DFT results

## amorphous InGaZnO4, O atom (bonded to 1 In, 1 Ga and 1 Zn; 3.49 Å from the defect) at interstitial H (charge -1; as H on metal; nearest metals Zn at 1.7 Å, Zn at 1.7 Å, Zn at 2.6 Å, Zn at 2.8 Å and Zn at 3.3 Å)
r2SCAN meta-GGA results
remark: not checked against measurements; a learned potential made the glass; usually not the lowest form at this charge; includes a lasting rearrangement of the glass; without the cell's charged background, about 0.2 eV higher per unit of positive charge; with the core hole its sign may differ
O 1s binding energy shift without final-state effects, relative to the O average in the defect-free film: -0.57 eV
defect-induced initial-state shift in the O 1s binding energy of the same atom: 0.10 eV